Calculated properties

* AlNO$_{4}$ (space group P3$_{2}$21): PBE+D3(BJ) (remark: doubtful) hole mass (harmonic mean over directions) 6.589 m_e
* AlGa$_{2}$P$_{3}$ (space group I-4m2): GGA-PBEsol hole mass (harmonic mean over directions) 0.250 m_e, shear modulus (Hill average) 50.30 GPa, Young's modulus (Hill average) 126.2 GPa, elastic constant C11 162.2 GPa, elastic constant C12 32.52 GPa